{"compound": "Fe at the Σ5 (310)[001] symmetric tilt grain boundary in fcc Cu", "system": "substituting for Cu 1.6 Å from the boundary plane, one solute atom per 0.81 nm²", "method": "r2SCAN meta-GGA", "remark": "this method missed its lab check", "segregation energy from a substitutional site in bulk Cu (negative if bound) [eV]": -0.04}